{"formula": "orthorhombic Ba3CF7O3Sc", "sg": "Cmcm", "case": "small electron polaron", "xc": "r2SCAN meta-GGA", "trapping energy [eV]": 1.53, "level below conduction band [eV]": 3.27, "distortion energy [eV]": 1.74}